{"compound": "(001)-oriented Si with an otherwise Cl-saturated 2×1 surface reconstruction", "system": "reaction SiH2Br2(g) → SiH2Br* + Br* (dissociative adsorption) at the two atoms of one dimer (bare Si and bare Si), lateral cell size 2.36 nm²", "method": "HSE06-D3(BJ)//r²SCAN+rVV10", "remark": "r2SCAN+rVV10 missed its lab check on barriers", "E_act (adsorbed reactants → TS) [eV]": 0.08, "transition-state energy relative to the separated reactants [eV]": -0.92, "energy barrier in the reverse direction [eV]": 1.72}
{"compound": "amorphous SiO2 with 4.1 Si-CH3 per nm²", "system": "etch step (*O)2Si(CH3)2 + H2O(g) → (*O)Si(CH3)2(OH) + *OH (H2O breaking the Si-O back bond), at the Si that starts bonded to O at 1.64, O at 1.65, C at 1.84 and C at 1.85 Å, whose 1.64 Å bond breaks, 1.45 nm² cell", "method": "r²SCAN+rVV10", "remark": "this method missed its lab check on barriers; a higher saddle may lie on the way; may include the release of crowding strain; one patch of a glass that a learned potential made; one site of one small amorphous model", "E_act (adsorbed reactants → TS) [eV]": 1.50, "transition-state energy relative to the separated reactants [eV]": 1.07, "back-reaction barrier [eV]": 1.47}
{"compound": "H-terminated Si(001)-(2×1) with one monolayer of Ge on top, bare only at the reaction site", "system": "reaction AsHC(CH3)3* → AsH2* + CH2C(CH3)2(g) (β-hydride elimination; the group's β H atom goes to the As atom that bore the alkyl) at the two atoms of one dimer (Ge-AsHC(CH3)3 and Ge-H), lateral cell area of 2.36 nm²", "method": "ωB97M-V//r²SCAN+rVV10", "remark": "not checked against measurements; a lower path may exist; a structure isn't fully relaxed", "activation energy [eV]": 2.74, "barrier for the back reaction of the adsorbed products [eV]": 1.79}
{"compound": "β-phase Si3N4 (0001) surface functionalized with chlorine at 6.0 atoms/nm² and NH at 6.0 groups/nm²", "system": "etch step (*N)2(*NH)SiCl + HF(g) → (*N)2(*NH)SiF + HCl(g) (HF replacing Cl), 1.50 nm² slab model", "method": "rev-vdW-DF2//r²SCAN+rVV10", "remark": "r2SCAN+rVV10 missed its lab check on barriers", "E_act (adsorbed reactants → TS) [eV]": 1.53, "transition-state energy relative to the separated reactants [eV]": 1.36, "transition-state energy relative to the adsorbed products [eV]": 2.10}
{"compound": "pristine Mo(110)", "system": "reaction EtOH → C2H5O* + H* (by C-H scission; EtOH = ethanol), slab cell with a surface area of 1.12 nm²", "method": "rev-vdW-DF2//r²SCAN+rVV10", "remark": "r2SCAN+rVV10 missed its lab check on barriers", "surface reaction barrier starting from the adsorbed state [eV]": 0.66, "transition-state energy relative to the separated reactants [eV]": -0.27}
{"compound": "amorphous Al2O3 with 7.2 OH per nm²", "system": "reaction C4H12NOSi* + H2 → C4H13NOSi + H* at a full inhibitor layer of bis(dimethylamino)dimethylsilane (bound by SiMe2(NMe2)2 + H* → SiC4H12N* + C2H7N; 1.8 per nm²), 1.11 nm² cell", "method": "HSE06-D3(BJ)//r²SCAN+rVV10", "remark": "r2SCAN+rVV10 missed its lab check on layers' densities and losses; an unconfirmed saddle; one patch of a glass that a learned potential made; the slab has a lower form", "surface reaction barrier starting from the adsorbed state [eV]": 1.83, "transition-state energy relative to the separated reactants [eV]": 1.74}
{"compound": "Ge(110):H (1 H per top Ge)", "system": "etch step (*Ge)(*GeH)GeF2 + HCl(g) → (*Ge)GeClF2 + *GeH2 (HCl breaking the Ge-Ge chain bond; once the site has reacted with 1 HF), 1.36 nm² slab model", "method": "HSE06-D3(BJ)//r²SCAN+rVV10 with a ωB97M-V cluster correction", "remark": "r2SCAN+rVV10 missed its lab check on barriers", "E_act (adsorbed reactants → TS) [eV]": 1.99, "transition-state energy relative to the separated reactants [eV]": 1.75, "back-reaction barrier [eV]": 1.26}